Formula  Case  Method  Remark  ⁷¹Ga quadrupolar coupling constant C_Q [MHz]  Electric field gradient asymmetry parameter
amorphous phase of InGaZnO4 (3 K/ps quench)  Ga atom (bonded to 5 O; 3.98 Å from the defect) at interstitial H (charge -1; as H on metal; nearest metals Zn at 1.8 Å, In at 1.9 Å, Zn at 2.5 Å, In at 3.4 Å and Zn at 3.5 Å)  r2SCAN  such values missed their lab check; a learned potential made the glass; usually not the lowest form at this charge; includes a lasting rearrangement of the glass  13.1  0.55